Simulation summary

crystal; symmetry; theory; formation energy [eV/atom]
Fe3GaSi2; P6/mmm; r²SCAN; -0.21
orthorhombic NdNiGe3; Cmmm; r²SCAN; -0.63
monoclinic La7LuTa8O8N16; Cm; HSE06; -2.03
orthorhombic LiBiO3; Pccn; r2SCAN0; -1.27
orthorhombic LaGaSe2; Cmcm; HSE06+D3; -1.56
orthorhombic LuZr2N3; Immm; r²SCAN; -1.98
tetragonal DyPd4Si3; P4/mmm; r²SCAN; -0.84
rhombohedral ZrSn(BO3)2; R-3; r²SCAN; -2.62
ikunolite (Bi4S3); -; optB86b-vdW; -0.27
Co5Al6; Immm; r²SCAN; -0.47
rhombohedral Sr3Sc4O9; R3; HSEsol; -3.47
monoclinic CaW3O9; P21/m; r2SCAN+U; -2.42
TiP-type HfAs; P63/mmc; r²SCAN; -1.17
triclinic Ca3GeSi2O9; P-1; HSE06; -2.88
tetragonal CaHg16Be15Te32; I-4; HSEsol; -0.39
Ba2CuO3; Immm; r2SCAN+U; -2.25